Relaxed structures from a DFT study of the reaction O-H* + O-Ta(OH)4* → (O)2Ta(OH)3* + H2O (condensation; following O-H* + TaCl5 → O-TaCl4* + HCl and then O-TaCl4* + H2O → O-TaCl3(OH)* + HCl and then O-TaCl3(OH)* + H2O → O-TaCl2(OH)2* + HCl and then O-TaCl2(OH)2* + H2O → O-TaCl(OH)3* + HCl and then O-TaCl(OH)3* + H2O → O-Ta(OH)4* + HCl; the grafted Ta is bonded to one O and two OH of the surface) on hydroxylated α-Al2O3(0001), with 15.3 bridging OH per nm²

They can include metastable forms, forms that only their symmetry keeps from distorting, and reference structures, such as a clean host or a free molecule. Many lattices were held, and may come from another functional. Learned potentials proposed many of the starting structures, and made any amorphous part.

A slab (49 Al, 3 Cl, 21 H, 85 O and 1 Ta atoms), relaxed in r2SCAN+rVV10 with the first 35 atoms held:
159
Lattice="12.5758 0 0 -6.2879 10.891 0 0 0 22.5" pbc="T T F"
Al 0.001 0 6
Al 8.085 1.556 6
Al 3.594 3.112 6
Al -0.897 4.668 6
Al 7.187 6.224 6
Al 2.696 7.78 6
Al -1.796 9.335 6
O 11.002 0.59 6.137
O 1.299 1.069 6.137
O 3.871 1.453 6.137
O 6.511 2.146 6.137
O 9.383 2.625 6.137
O -0.621 3.009 6.137
O 2.019 3.702 6.137
O 4.892 4.181 6.137
O 7.464 4.565 6.137
O -2.472 5.258 6.137
O 0.401 5.737 6.137
O 2.972 6.121 6.137
O 5.612 6.814 6.137
O -4.091 7.293 6.137
O -1.519 7.677 6.137
O 1.121 8.369 6.137
O 3.994 8.848 6.137
O 6.565 9.233 6.137
O -3.37 9.925 6.137
O -0.498 10.404 6.137
O 2.074 10.789 6.137
Al 5.391 1.038 7.002
Al 0.899 2.594 7.002
Al 8.984 4.149 7.002
Al 4.492 5.705 7.002
Al 0.001 7.261 7.002
Al -4.491 8.817 7.002
Al 3.594 10.373 7.002
Al 2.695 0.516 7.279
Al 10.779 2.073 7.28
Al 6.291 3.63 7.279
Al 1.796 5.187 7.273
Al -2.696 6.744 7.278
Al 5.393 8.299 7.279
Al 0.899 9.857 7.279
O 4.277 0.07 8.28
O 6.788 0.562 8.28
O 9.599 0.933 8.278
O -0.215 1.621 8.281
O 2.296 2.115 8.274
O 5.11 2.491 8.278
O 7.871 3.177 8.283
O 10.382 3.666 8.278
O 0.613 4.043 8.276
O 3.378 4.733 8.277
O 5.889 5.223 8.279
O 8.701 5.596 8.279
O -1.117 6.292 8.273
O 1.397 6.784 8.275
O 4.209 7.154 8.272
O 6.973 7.843 8.276
O -3.093 8.339 8.274
O -0.285 8.713 8.279
O 2.476 9.405 8.278
O 4.991 9.894 8.275
O -4.774 10.265 8.274
Al 3.599 3.106 9.134
Al -0.907 4.667 9.139
Al 2.697 7.787 9.141
Al 8.088 1.556 9.161
Al 7.193 6.222 9.153
Al -1.803 9.339 9.155
Al -6.284 10.882 9.155
Al 5.393 1.036 9.616
Al 0.891 2.572 9.602
Al 8.978 4.146 9.619
Al 4.505 5.708 9.597
Al -0.017 7.283 9.597
Al -4.489 8.814 9.611
Al 3.595 10.378 9.612
O 2.198 3.603 10.444
O 0.199 5.634 10.432
O 2.97 6.344 10.437
O 5.804 6.702 10.45
O 3.81 8.736 10.449
O 8.364 0.128 10.462
O 11.19 0.476 10.465
O 1.117 0.949 10.454
O 3.863 1.68 10.455
O 6.69 2.04 10.477
O 9.205 2.522 10.478
O -0.603 3.231 10.479
O 4.683 4.085 10.483
O 7.455 4.786 10.468
O -2.281 5.138 10.467
O 8.304 7.18 10.463
O -1.53 7.901 10.455
O 1.308 8.247 10.472
O 6.566 9.449 10.459
O -3.18 9.81 10.463
O -0.677 10.294 10.464
Al 1.776 5.209 11.225
Al 2.698 0.502 11.406
Al 10.792 2.061 11.419
Al 6.283 3.63 11.42
Al -2.697 6.736 11.396
Al 5.398 8.289 11.395
Al 0.912 9.866 11.396
Al 8.07 1.586 11.736
Al 3.563 3.112 11.69
Al -0.903 4.654 11.711
Al 7.159 6.239 11.718
Al 2.706 7.813 11.715
Al -1.795 9.343 11.725
Al 6.269 10.888 11.722
O 2.401 2.019 12.535
O -1.287 6.206 12.523
O 4.224 7.297 12.513
O 6.935 0.45 12.6
O 9.607 1.107 12.581
O -0.412 1.511 12.621
O 5.073 2.69 12.585
O 7.65 3.102 12.634
O -1.979 3.538 12.638
O 0.686 4.357 12.644
O 3.105 4.706 12.626
O 6.006 5.125 12.592
O 8.691 5.765 12.582
O 1.575 6.635 12.623
H 0.683 7.049 12.642
O 6.767 7.76 12.616
O -2.938 8.22 12.599
H 7.511 8.387 12.643
O -0.24 8.865 12.557
O 2.278 9.317 12.609
O 5.125 9.765 12.584
O -4.765 10.427 12.569
O -2.219 10.863 12.619
H 4.81 0.598 12.677
H 0.364 2.091 12.682
H 8.387 3.735 12.682
H 3.871 5.324 12.694
H 3.037 9.925 12.67
H 7.276 0.182 13.459
H 9.777 1.358 13.49
H 2.592 1.985 13.481
H 5.173 2.9 13.515
H -1.592 3.306 13.494
H 6.296 4.896 13.479
H 8.78 6.038 13.496
H -1.262 6.291 13.483
H 4.314 7.359 13.47
H -2.667 8.064 13.507
H -0.077 9.034 13.488
H 5.421 9.492 13.457
H -4.601 10.684 13.478
Ta 1.576 4.956 14.206
O 2.651 3.455 14.833
Cl 3.311 6.293 15.25
Cl 0.14 6.67 15.178
Cl -0.064 3.638 15.447
H 2.311 3.06 15.644

A slab (49 Al, 3 Cl, 21 H, 85 O and 1 Ta atoms), relaxed in r2SCAN+rVV10 with the first 35 atoms held:
159
Lattice="12.5758 0 0 -6.2879 10.891 0 0 0 22.5" pbc="T T F"
Al 0.001 0 6
Al 8.085 1.556 6
Al 3.594 3.112 6
Al -0.897 4.668 6
Al 7.187 6.224 6
Al 2.696 7.78 6
Al -1.796 9.335 6
O 11.002 0.59 6.137
O 1.299 1.069 6.137
O 3.871 1.453 6.137
O 6.511 2.146 6.137
O 9.383 2.625 6.137
O -0.621 3.009 6.137
O 2.019 3.702 6.137
O 4.892 4.181 6.137
O 7.464 4.565 6.137
O -2.472 5.258 6.137
O 0.401 5.737 6.137
O 2.972 6.121 6.137
O 5.612 6.814 6.137
O -4.091 7.293 6.137
O -1.519 7.677 6.137
O 1.121 8.369 6.137
O 3.994 8.848 6.137
O 6.565 9.233 6.137
O -3.37 9.925 6.137
O -0.498 10.404 6.137
O 2.074 10.789 6.137
Al 5.391 1.038 7.002
Al 0.899 2.594 7.002
Al 8.984 4.149 7.002
Al 4.492 5.705 7.002
Al 0.001 7.261 7.002
Al -4.491 8.817 7.002
Al 3.594 10.373 7.002
Al 2.695 0.516 7.279
Al 10.779 2.073 7.28
Al 6.291 3.63 7.28
Al 1.796 5.187 7.274
Al -2.696 6.744 7.278
Al 5.392 8.299 7.28
Al 0.899 9.857 7.279
O 4.277 0.069 8.278
O 6.789 0.562 8.28
O 9.599 0.933 8.28
O -0.215 1.622 8.281
O 2.295 2.116 8.275
O 5.111 2.491 8.278
O 7.872 3.177 8.284
O 10.383 3.666 8.278
O 0.613 4.042 8.278
O 3.377 4.733 8.279
O 5.888 5.222 8.279
O 8.701 5.596 8.28
O -1.117 6.292 8.273
O 1.397 6.784 8.275
O 4.208 7.154 8.273
O 6.973 7.843 8.277
O -3.094 8.338 8.272
O -0.284 8.713 8.277
O 2.477 9.405 8.278
O 4.991 9.895 8.276
O -4.774 10.265 8.274
Al 3.601 3.106 9.135
Al -0.908 4.668 9.14
Al 2.696 7.788 9.142
Al 8.089 1.556 9.161
Al 7.191 6.221 9.154
Al -1.803 9.338 9.153
Al -6.284 10.883 9.155
Al 5.394 1.036 9.614
Al 0.891 2.574 9.601
Al 8.977 4.146 9.62
Al 4.503 5.708 9.599
Al -0.017 7.283 9.597
Al -4.49 8.812 9.61
Al 3.596 10.379 9.613
O 3.863 1.679 10.448
O 0.201 5.633 10.428
O 2.969 6.344 10.441
O 3.81 8.737 10.449
O 8.365 0.129 10.463
O 11.19 0.477 10.471
O 1.114 0.95 10.453
O 6.692 2.04 10.475
O 9.208 2.523 10.481
O -0.601 3.23 10.483
O 2.197 3.601 10.453
O 4.68 4.085 10.485
O 7.454 4.784 10.47
O -2.281 5.135 10.467
O 5.803 6.701 10.451
O 8.302 7.179 10.463
O -1.531 7.901 10.451
O 1.309 8.249 10.47
O 6.565 9.449 10.458
O -3.181 9.809 10.457
O -0.677 10.293 10.462
Al 1.774 5.211 11.234
Al 2.699 0.5 11.39
Al 10.794 2.063 11.422
Al 6.281 3.628 11.422
Al -2.698 6.734 11.393
Al 5.398 8.289 11.395
Al 0.912 9.867 11.396
Al 8.071 1.586 11.735
Al 3.562 3.11 11.692
Al -0.895 4.656 11.713
Al 7.156 6.237 11.721
Al 2.707 7.815 11.716
Al -1.795 9.341 11.722
Al 6.27 10.888 11.725
O 2.4 2.009 12.535
O -1.292 6.205 12.512
O 4.225 7.301 12.513
O 6.934 0.452 12.597
O 9.609 1.111 12.584
O -0.4 1.516 12.632
O 5.073 2.685 12.576
O 7.651 3.102 12.634
O 0.699 4.37 12.643
O 3.109 4.704 12.643
O 6.002 5.124 12.594
O 8.69 5.761 12.579
O 1.569 6.646 12.624
H 0.679 7.063 12.633
O 6.767 7.76 12.615
O -2.939 8.22 12.596
H 7.514 8.384 12.639
O -0.241 8.866 12.554
O 2.278 9.32 12.608
O 5.127 9.766 12.588
O -4.761 10.422 12.562
O -2.221 10.865 12.611
H 4.811 0.597 12.67
H 0.388 2.085 12.66
O -1.968 3.54 12.651
H 8.383 3.741 12.682
H 3.887 5.308 12.708
H 3.035 9.928 12.672
H 7.26 0.189 13.462
H 9.761 1.37 13.494
H 2.665 1.871 13.456
H 5.153 2.872 13.515
H -1.558 3.295 13.489
H 6.284 4.889 13.482
H 8.79 6.025 13.495
H -1.231 6.324 13.468
H 4.31 7.365 13.471
H -2.672 8.062 13.505
H -0.081 9.024 13.488
H 5.428 9.485 13.456
H -4.581 10.66 13.473
Ta 1.58 4.979 14.221
Cl 0.076 6.675 15.142
Cl 3.038 3.218 15.204
O 0.343 3.931 15.249
Cl 3.262 6.372 15.258
H 0.678 3.095 15.592

A slab (49 Al, 3 Cl, 21 H, 85 O and 1 Ta atoms), relaxed in r2SCAN+rVV10 with the first 35 atoms held:
159
Lattice="12.5758 0 0 -6.2879 10.891 0 0 0 22.5" pbc="T T F"
Al 0.001 0 6
Al 8.085 1.556 6
Al 3.594 3.112 6
Al -0.897 4.668 6
Al 7.187 6.224 6
Al 2.696 7.78 6
Al -1.796 9.335 6
O 11.002 0.59 6.137
O 1.299 1.069 6.137
O 3.871 1.453 6.137
O 6.511 2.146 6.137
O 9.383 2.625 6.137
O -0.621 3.009 6.137
O 2.019 3.702 6.137
O 4.892 4.181 6.137
O 7.464 4.565 6.137
O -2.472 5.258 6.137
O 0.401 5.737 6.137
O 2.972 6.121 6.137
O 5.612 6.814 6.137
O -4.091 7.293 6.137
O -1.519 7.677 6.137
O 1.121 8.369 6.137
O 3.994 8.848 6.137
O 6.565 9.233 6.137
O -3.37 9.925 6.137
O -0.498 10.404 6.137
O 2.074 10.788 6.137
Al 5.39 1.038 7.002
Al 0.899 2.594 7.002
Al 8.984 4.149 7.002
Al 4.492 5.705 7.002
Al 0.001 7.261 7.002
Al -4.49 8.817 7.002
Al 3.594 10.373 7.002
Al 2.695 0.517 7.279
Al 10.779 2.073 7.28
Al 6.292 3.63 7.28
Al 1.796 5.187 7.273
Al -2.696 6.743 7.279
Al 5.393 8.299 7.279
Al 0.898 9.858 7.278
O 4.278 0.07 8.28
O 6.788 0.562 8.28
O 9.599 0.933 8.278
O -0.215 1.621 8.28
O 2.296 2.116 8.274
O 5.11 2.492 8.279
O 7.871 3.177 8.283
O 10.382 3.667 8.279
O 0.613 4.043 8.277
O 3.377 4.733 8.279
O 5.888 5.223 8.279
O 8.702 5.596 8.28
O -1.117 6.292 8.274
O 1.397 6.784 8.274
O 4.209 7.154 8.272
O 6.974 7.843 8.277
O -3.092 8.338 8.274
O -0.285 8.713 8.279
O 2.476 9.405 8.277
O 4.992 9.894 8.274
O -4.773 10.265 8.273
Al 3.599 3.105 9.138
Al -0.907 4.667 9.143
Al 2.697 7.787 9.137
Al 8.088 1.557 9.16
Al 7.193 6.221 9.155
Al -1.803 9.339 9.155
Al -6.283 10.882 9.154
Al 5.392 1.037 9.616
Al 0.89 2.572 9.602
Al 8.978 4.147 9.622
Al 4.506 5.708 9.596
Al -0.019 7.281 9.597
Al -4.488 8.812 9.611
Al 3.596 10.38 9.61
O 2.198 3.6 10.448
O 0.2 5.634 10.429
O 2.969 6.347 10.435
O 5.803 6.702 10.45
O 3.813 8.737 10.445
O 8.364 0.127 10.46
O 11.191 0.476 10.465
O 1.117 0.949 10.452
O 3.864 1.681 10.455
O 6.689 2.039 10.478
O 9.204 2.52 10.477
O -0.603 3.232 10.48
O 4.68 4.087 10.486
O 7.452 4.784 10.467
O -2.279 5.14 10.471
O 8.303 7.179 10.464
O -1.527 7.902 10.46
O 1.308 8.248 10.471
O 6.567 9.449 10.457
O -3.179 9.811 10.461
O -0.675 10.293 10.467
Al 1.774 5.209 11.219
Al 2.699 0.504 11.399
Al 10.792 2.059 11.421
Al 6.28 3.63 11.422
Al -2.698 6.735 11.404
Al 5.403 8.29 11.393
Al 0.915 9.864 11.39
Al 8.069 1.585 11.734
Al 3.559 3.119 11.699
Al -0.907 4.655 11.719
Al 7.156 6.238 11.722
Al 2.717 7.816 11.706
Al -1.796 9.342 11.723
Al 6.271 10.889 11.722
O 2.402 2.015 12.541
O -1.329 6.178 12.547
O 4.229 7.296 12.511
O 6.934 0.443 12.6
O 9.604 1.099 12.58
O -0.412 1.508 12.624
O 5.07 2.692 12.586
O 7.649 3.099 12.634
O -1.987 3.528 12.631
O 0.693 4.358 12.636
O 3.096 4.729 12.629
O 6.003 5.124 12.593
O 8.684 5.756 12.569
O 1.564 6.655 12.614
H 0.705 7.133 12.638
O 6.767 7.762 12.615
O -2.945 8.223 12.592
H 7.514 8.385 12.641
O -0.241 8.847 12.571
O 2.279 9.315 12.604
O 5.126 9.764 12.582
O -4.763 10.429 12.568
O -2.216 10.863 12.617
H 4.812 0.601 12.674
H 0.364 2.087 12.692
H 8.387 3.732 12.674
H 3.867 5.343 12.686
H 3.032 9.929 12.669
H -0.997 6.438 13.418
H 7.284 0.19 13.459
H 9.777 1.355 13.488
H 2.627 1.894 13.472
H 5.158 2.894 13.52
H -1.613 3.318 13.498
H 6.29 4.893 13.481
H 8.829 5.968 13.491
H 4.308 7.379 13.468
H -2.701 8.051 13.504
H -0.086 9.101 13.484
H 5.423 9.493 13.455
H -4.605 10.686 13.479
Ta 1.526 5.044 14.195
O 0.239 6.421 14.752
Cl 2.895 3.328 15.231
Cl 3.169 6.482 15.246
Cl -0.126 3.758 15.455
H -0.253 6.15 15.536

A slab (49 Al, 2 Cl, 22 H, 86 O and 1 Ta atoms), relaxed in r2SCAN+rVV10 with the first 35 atoms held:
160
Lattice="12.5758 0 0 -6.2879 10.891 0 0 0 22.5" pbc="T T F"
Al 0.001 0 6
Al 8.085 1.556 6
Al 3.594 3.112 6
Al -0.897 4.668 6
Al 7.187 6.224 6
Al 2.696 7.78 6
Al -1.796 9.335 6
O 11.002 0.59 6.137
O 1.299 1.069 6.137
O 3.871 1.453 6.137
O 6.511 2.146 6.137
O 9.383 2.625 6.137
O -0.621 3.009 6.137
O 2.019 3.702 6.137
O 4.892 4.181 6.137
O 7.464 4.565 6.137
O -2.472 5.258 6.137
O 0.401 5.737 6.137
O 2.972 6.121 6.137
O 5.612 6.814 6.137
O -4.091 7.293 6.137
O -1.519 7.677 6.137
O 1.121 8.369 6.137
O 3.994 8.848 6.137
O 6.565 9.233 6.137
O -3.37 9.925 6.137
O -0.498 10.404 6.137
O 2.074 10.788 6.137
Al 5.39 1.038 7.002
Al 0.899 2.594 7.002
Al 8.984 4.149 7.002
Al 4.492 5.705 7.002
Al 0.001 7.261 7.002
Al -4.49 8.817 7.002
Al 3.594 10.373 7.002
Al 2.695 0.517 7.279
Al 10.779 2.073 7.281
Al 6.291 3.63 7.279
Al 1.796 5.187 7.274
Al -2.696 6.743 7.279
Al 5.393 8.299 7.279
Al 0.898 9.857 7.278
O 4.278 0.069 8.28
O 6.788 0.562 8.28
O 9.6 0.933 8.279
O -0.215 1.621 8.281
O 2.295 2.116 8.274
O 5.11 2.491 8.278
O 7.871 3.177 8.283
O 10.382 3.667 8.28
O 0.612 4.043 8.278
O 3.377 4.733 8.278
O 5.888 5.223 8.279
O 8.702 5.595 8.281
O -1.117 6.292 8.275
O 1.397 6.784 8.274
O 4.209 7.154 8.272
O 6.973 7.843 8.277
O -3.093 8.338 8.274
O -0.284 8.713 8.278
O 2.477 9.405 8.277
O 4.992 9.895 8.275
O -4.773 10.265 8.274
Al 3.599 3.106 9.137
Al -0.907 4.667 9.146
Al 2.696 7.786 9.137
Al 8.088 1.557 9.158
Al 7.192 6.221 9.155
Al -1.802 9.337 9.154
Al -6.282 10.883 9.154
Al 5.392 1.036 9.615
Al 0.891 2.575 9.602
Al 8.977 4.148 9.622
Al 4.504 5.708 9.597
Al -0.017 7.28 9.597
Al -4.488 8.811 9.611
Al 3.597 10.379 9.61
O 2.197 3.602 10.448
O 0.2 5.635 10.432
O 2.969 6.346 10.437
O 3.815 8.738 10.446
O 8.364 0.128 10.459
O 11.191 0.476 10.469
O 1.115 0.95 10.453
O 3.863 1.681 10.451
O 6.689 2.038 10.476
O 9.205 2.521 10.477
O -0.603 3.231 10.483
O 4.68 4.086 10.484
O 7.45 4.783 10.467
O -2.28 5.136 10.473
O 5.802 6.703 10.451
O 8.302 7.179 10.464
O -1.527 7.902 10.458
O 1.309 8.251 10.467
O 6.568 9.45 10.458
O -3.179 9.81 10.46
O -0.676 10.293 10.465
Al 1.772 5.208 11.233
Al 2.701 0.504 11.395
Al 10.792 2.059 11.416
Al 6.277 3.628 11.421
Al -2.698 6.733 11.402
Al 5.404 8.292 11.394
Al 0.915 9.864 11.387
Al 12.561 -0.001 11.724
Al 8.067 1.585 11.731
Al 3.556 3.121 11.698
Al -0.901 4.657 11.727
Al 7.153 6.237 11.722
Al 2.721 7.817 11.704
Al -1.797 9.341 11.722
O 2.398 2.012 12.53
O 4.231 7.302 12.514
O 6.935 0.442 12.599
O 9.604 1.1 12.578
O -0.402 1.517 12.631
O 5.068 2.688 12.581
O 7.648 3.098 12.633
O -1.985 3.525 12.64
O 0.688 4.362 12.646
O 3.101 4.724 12.634
O 5.999 5.123 12.593
O 8.679 5.753 12.568
O -1.347 6.171 12.554
O 1.569 6.667 12.609
H 0.716 7.154 12.632
O 6.768 7.763 12.616
O -2.945 8.222 12.595
H 7.519 8.381 12.641
O -0.241 8.844 12.567
O 2.279 9.318 12.602
O 5.13 9.768 12.587
O -4.76 10.426 12.565
O -2.216 10.862 12.615
H 4.81 0.601 12.673
H 0.383 2.09 12.656
H 8.381 3.736 12.673
H 3.877 5.33 12.685
H 3.033 9.932 12.666
H -0.96 6.459 13.397
H 7.287 0.183 13.455
H 9.76 1.363 13.487
H 2.628 1.904 13.464
H 5.149 2.883 13.518
H -1.584 3.282 13.483
H 6.287 4.888 13.479
H 8.83 5.979 13.486
H 4.308 7.38 13.472
H -2.668 8.031 13.494
H -0.086 9.087 13.483
H 5.437 9.483 13.452
H -4.584 10.675 13.474
Ta 1.529 5.068 14.211
O 0.207 6.456 14.701
Cl 2.937 3.242 15.211
Cl 3.194 6.453 15.285
O 0.3 4.148 15.412
H -0.248 6.161 15.499
H 0.655 3.331 15.78

A slab (49 Al, 2 Cl, 22 H, 86 O and 1 Ta atoms), relaxed in r2SCAN+rVV10 with the first 35 atoms held:
160
Lattice="12.5758 0 0 -6.2879 10.891 0 0 0 22.5" pbc="T T F"
Al 0.001 0 6
Al 8.085 1.556 6
Al 3.594 3.112 6
Al -0.897 4.668 6
Al 7.187 6.224 6
Al 2.696 7.78 6
Al -1.796 9.335 6
O 11.002 0.59 6.137
O 1.299 1.069 6.137
O 3.871 1.453 6.137
O 6.511 2.146 6.137
O 9.383 2.625 6.137
O -0.621 3.009 6.137
O 2.019 3.702 6.137
O 4.892 4.181 6.137
O 7.464 4.565 6.137
O -2.472 5.258 6.137
O 0.401 5.737 6.137
O 2.972 6.121 6.137
O 5.612 6.814 6.137
O -4.091 7.293 6.137
O -1.519 7.677 6.137
O 1.121 8.369 6.137
O 3.994 8.848 6.137
O 6.565 9.233 6.137
O -3.37 9.925 6.137
O -0.498 10.404 6.137
O 2.074 10.788 6.137
Al 5.39 1.038 7.002
Al 0.899 2.594 7.002
Al 8.984 4.149 7.002
Al 4.492 5.705 7.002
Al 0.001 7.261 7.002
Al -4.49 8.817 7.002
Al 3.594 10.373 7.002
Al 2.695 0.517 7.279
Al 10.779 2.073 7.281
Al 6.291 3.631 7.281
Al 1.796 5.187 7.274
Al -2.696 6.744 7.278
Al 5.392 8.298 7.28
Al 0.898 9.857 7.279
O 4.277 0.07 8.279
O 6.789 0.562 8.28
O 9.599 0.933 8.28
O -0.215 1.62 8.28
O 2.295 2.114 8.273
O 5.111 2.491 8.279
O 7.871 3.178 8.284
O 10.381 3.668 8.278
O 0.614 4.042 8.275
O 3.378 4.732 8.277
O 5.889 5.223 8.28
O 8.701 5.596 8.281
O -1.119 6.293 8.272
O 1.397 6.786 8.274
O 4.209 7.154 8.273
O 6.973 7.842 8.279
O -3.093 8.337 8.275
O -0.286 8.714 8.279
O 2.476 9.405 8.279
O 4.99 9.893 8.277
O -4.774 10.264 8.275
Al 3.598 3.105 9.137
Al -0.906 4.668 9.139
Al 2.697 7.785 9.142
Al 8.089 1.557 9.159
Al 7.192 6.22 9.157
Al -1.804 9.339 9.152
Al 6.291 10.882 9.155
Al 5.393 1.039 9.614
Al 0.89 2.574 9.6
Al 8.978 4.149 9.622
Al 4.504 5.706 9.601
Al -0.018 7.281 9.595
Al -4.492 8.81 9.612
Al 3.596 10.376 9.613
O 2.203 3.597 10.444
O 0.198 5.634 10.417
O 2.968 6.341 10.436
O 8.365 0.128 10.463
O 11.189 0.475 10.47
O 1.114 0.95 10.454
O 3.864 1.678 10.451
O 6.692 2.039 10.477
O 9.207 2.524 10.479
O -0.609 3.228 10.471
O 4.683 4.084 10.486
O 7.454 4.785 10.471
O -2.281 5.141 10.475
O 5.802 6.701 10.454
O 8.304 7.179 10.468
O -1.525 7.902 10.464
O 1.302 8.251 10.474
O 3.806 8.734 10.453
O 6.563 9.447 10.461
O -3.181 9.809 10.459
O -0.676 10.297 10.464
Al 1.771 5.205 11.232
Al 2.696 0.503 11.394
Al 10.794 2.063 11.42
Al 6.282 3.629 11.425
Al -2.694 6.735 11.41
Al 5.395 8.285 11.4
Al 0.913 9.865 11.39
Al 8.072 1.588 11.73
Al 3.563 3.113 11.695
Al -0.899 4.655 11.708
Al 7.158 6.238 11.724
Al 2.7 7.805 11.716
Al -1.8 9.344 11.717
Al 6.269 10.886 11.724
O 2.406 2.009 12.545
O -1.282 6.199 12.541
O 4.218 7.296 12.52
O 6.945 0.449 12.607
O 9.607 1.11 12.585
O -0.402 1.514 12.628
O 5.076 2.681 12.581
O 7.653 3.101 12.635
O -1.968 3.536 12.65
O 0.694 4.339 12.583
O 6.007 5.122 12.598
O 8.693 5.762 12.582
O 1.562 6.636 12.598
H 0.663 7.025 12.596
O 6.764 7.76 12.619
O -2.941 8.222 12.597
H 7.509 8.386 12.642
O -0.255 8.882 12.592
O 2.274 9.314 12.613
O 5.124 9.765 12.589
O -4.762 10.423 12.565
O -2.22 10.865 12.614
H 4.802 0.611 12.669
H 0.378 2.092 12.658
H 8.388 3.737 12.681
O 3.101 4.689 12.652
H 3.866 5.304 12.728
H 3.038 9.916 12.671
H 7.332 0.198 13.452
H 9.763 1.394 13.487
H 2.673 1.879 13.467
H 5.15 2.877 13.518
H -1.543 3.307 13.487
H 6.291 4.886 13.485
H 8.802 6.003 13.503
H -1.125 6.3 13.49
H 4.293 7.356 13.479
H -2.669 8.055 13.502
H -0.148 9.27 13.463
H 5.427 9.483 13.457
H -4.588 10.673 13.474
Ta 1.51 4.912 14.211
O 0.246 6.25 14.858
H 0.657 7.12 14.928
O 0.238 3.789 15.127
Cl 3.005 3.209 15.266
Cl 3.147 6.404 15.273
H 0.556 2.939 15.447

A slab (49 Al, 2 Cl, 22 H, 86 O and 1 Ta atoms), relaxed in r2SCAN+rVV10 with the first 35 atoms held:
160
Lattice="12.5758 0 0 -6.2879 10.891 0 0 0 22.5" pbc="T T F"
Al 0.001 0 6
Al 8.085 1.556 6
Al 3.594 3.112 6
Al -0.897 4.668 6
Al 7.187 6.224 6
Al 2.696 7.78 6
Al -1.796 9.335 6
O 11.002 0.59 6.137
O 1.299 1.069 6.137
O 3.871 1.453 6.137
O 6.511 2.146 6.137
O 9.383 2.625 6.137
O -0.621 3.009 6.137
O 2.019 3.702 6.137
O 4.892 4.181 6.137
O 7.464 4.565 6.137
O -2.472 5.258 6.137
O 0.401 5.737 6.137
O 2.972 6.121 6.137
O 5.612 6.814 6.137
O -4.091 7.293 6.137
O -1.519 7.677 6.137
O 1.121 8.369 6.137
O 3.994 8.848 6.137
O 6.565 9.233 6.137
O -3.37 9.925 6.137
O -0.498 10.404 6.137
O 2.074 10.788 6.137
Al 5.39 1.038 7.002
Al 0.899 2.594 7.002
Al 8.984 4.149 7.002
Al 4.492 5.705 7.002
Al 0.001 7.261 7.002
Al -4.49 8.817 7.002
Al 3.594 10.373 7.002
Al 2.695 0.517 7.279
Al 10.779 2.073 7.28
Al 6.291 3.63 7.279
Al 1.796 5.187 7.273
Al -2.696 6.743 7.279
Al 5.393 8.299 7.279
Al 0.898 9.857 7.279
O 4.277 0.07 8.281
O 6.788 0.562 8.28
O 9.599 0.932 8.278
O -0.215 1.621 8.281
O 2.296 2.115 8.274
O 5.109 2.491 8.279
O 7.87 3.177 8.283
O 10.381 3.667 8.279
O 0.612 4.043 8.276
O 3.378 4.733 8.276
O 5.889 5.224 8.279
O 8.702 5.596 8.28
O -1.118 6.292 8.274
O 1.397 6.784 8.274
O 4.209 7.154 8.272
O 6.974 7.843 8.277
O -3.093 8.339 8.275
O -0.285 8.714 8.279
O 2.477 9.405 8.278
O 4.992 9.894 8.275
O -4.773 10.265 8.274
Al 3.598 3.106 9.136
Al -0.906 4.667 9.142
Al 2.697 7.786 9.138
Al 8.088 1.556 9.159
Al 7.193 6.222 9.155
Al -1.803 9.339 9.156
Al -6.283 10.883 9.155
Al 5.391 1.037 9.617
Al 0.89 2.573 9.602
Al 8.978 4.148 9.621
Al 4.506 5.708 9.596
Al -0.018 7.281 9.597
Al -4.487 8.814 9.613
Al 3.597 10.378 9.61
O 2.2 3.603 10.439
O 0.198 5.635 10.428
O 2.97 6.345 10.435
O 3.812 8.736 10.449
O 8.364 0.126 10.46
O 11.191 0.475 10.465
O 1.117 0.95 10.456
O 3.863 1.681 10.459
O 6.689 2.038 10.477
O 9.203 2.52 10.476
O -0.607 3.23 10.476
O 4.683 4.086 10.483
O 7.453 4.785 10.466
O -2.281 5.141 10.471
O 5.803 6.703 10.452
O 8.303 7.18 10.465
O -1.527 7.902 10.46
O 1.308 8.248 10.47
O 6.568 9.45 10.46
O -3.18 9.812 10.465
O -0.675 10.293 10.467
Al 1.771 5.206 11.221
Al 2.7 0.506 11.412
Al 10.79 2.059 11.416
Al 6.282 3.63 11.418
Al -2.697 6.736 11.404
Al 5.402 8.291 11.396
Al 0.915 9.861 11.388
Al 12.56 0 11.722
Al 8.068 1.583 11.732
Al 3.561 3.12 11.695
Al -0.91 4.655 11.718
Al 7.156 6.24 11.721
Al 2.715 7.81 11.708
Al -1.796 9.342 11.724
O 2.404 2.024 12.536
O 4.227 7.296 12.518
O 6.937 0.441 12.603
O 9.604 1.098 12.579
O -0.411 1.513 12.623
O 5.073 2.69 12.584
O 7.649 3.098 12.633
O -1.993 3.526 12.63
O 0.676 4.342 12.625
O 3.1 4.715 12.624
O 6.005 5.123 12.592
O 8.683 5.756 12.569
O -1.332 6.176 12.552
O 1.574 6.647 12.612
H 0.713 7.117 12.645
O 6.766 7.762 12.618
O -2.945 8.223 12.595
H 7.515 8.384 12.644
O -0.242 8.846 12.571
O 2.278 9.313 12.606
O 5.127 9.766 12.585
O -4.764 10.431 12.573
O -2.214 10.86 12.623
H 4.81 0.602 12.679
H 0.362 2.099 12.668
H 8.389 3.73 12.673
H 3.862 5.338 12.683
H 3.034 9.925 12.667
H -0.986 6.428 13.421
H 7.302 0.178 13.453
H 9.777 1.359 13.485
H 2.556 2.026 13.491
H 5.181 2.9 13.513
H -1.614 3.305 13.492
H 6.302 4.892 13.476
H 8.831 5.974 13.489
H 4.31 7.371 13.475
H -2.679 8.039 13.498
H -0.085 9.104 13.483
H 5.43 9.491 13.454
H -4.601 10.699 13.479
Ta 1.527 4.994 14.191
O 0.239 6.374 14.768
O 2.535 3.452 14.853
Cl 3.223 6.34 15.285
H -0.263 6.107 15.547
Cl -0.142 3.746 15.566
H 2.184 3.061 15.661
